DFT results

adsorbate-free Mo (110) facet, surface Mo atom (bonded to 10 Mo, and to O of the adsorbate; 0.1 Å above the adsorbate-free surface's top heavy atom; one of 3 alike) beside intact adsorbed Hf(OiPr)4, at a coverage of 0.65/nm²
functional: RPBE ΔSCF on r2SCAN+rVV10 geometries
remark: its lab check passed, but had no case like this
E_B(Mo 3d5/2) (E_F = 0, calibrated to one experimental line): 227.88 eV
Mo 3d5/2 CLS relative to the substrate component: -0.02 eV